First-principles data

Crystal, Space group, experiment, Method, Formation energy [eV atom⁻¹]
Cd2Mn3O8, C2/m, -, PBE, -1.54
silver mercury chloride Ag₃HgCl₆, P2₁/c, -, r2SCAN+rVV10, -0.67
bismuth iron oxide BiFeO₃, Cc, -, r2SCAN+U, -1.53
neodymium copper palladium oxide NdCuPdO₄, C2/c, -, PBE, -1.58
lithium manganese sulfide LiMnS₂, I4̄2d, -, r2SCAN+rVV10, -1.02
cesium potassium iron oxide CsKFe₄O₇, P312, -, HSE06, -1.70
C3H3S2I, P-1, -, r2SCAN+D4, 0.05
uranium platinum boride UPt₂B, P6₂22, -, PBE, -0.52
niobium nickel arsenide NbNiAs, Pnma, -, PBE, -0.54
Co₃H₅O₉Se, Cm, -, r2SCAN+U, -1.12
AgAs₂O₆, C2/m, -, HSE06, -0.93
manganese iron chloride Mn₂FeCl₆, Pnnm, -, r2SCAN+U, -1.48
gamma-BLiO₂, -, BLiO2 (P21/c): formation enthalpy = -1019.2 kJ/mol (298.15 K), r2SCAN, -2.55
zinc-blende TeZn, -, "formation enthalpy = -120 kJ/mol (zincblende (B3), 298 K)", r2SCAN, -0.57
tantalum ruthenium boride Ta₃Ru₅B₂, P4/mbm, -, PBE, -0.52
copper cadmium hafnium telluride Cu₂CdHfTe₄, P4̄2m, -, HSEsol, -0.56
rubidium thallium rhenium oxide RbTlRe₂O₈, I4̄, -, r2SCAN+rVV10, -1.86
TlCaI3, Cmcm, -, r2SCAN+rVV10, -1.41
LiFeO2, Pbcn, "LiFeO2 (cubic, Fm-3m): formation enthalpy = -769 kJ/mol (298 K)", r2SCAN+U, -1.88
cerium yttrium antimonide Ce₂Y₃Sb₃, P4/mmm, -, PBE, -0.94
thallium protactinium selenide TlPaSe₃, P6₃mc, -, r2SCAN+rVV10, -1.10
Ge₂IrSiTh, Imm2, -, r2SCAN, -0.71
CrF₂O₂Sc, I4₁md, -, r2SCAN, -3.31
magnesium beryllium hydride MgBe₂H₆, P1̄, -, r2SCAN, -0.13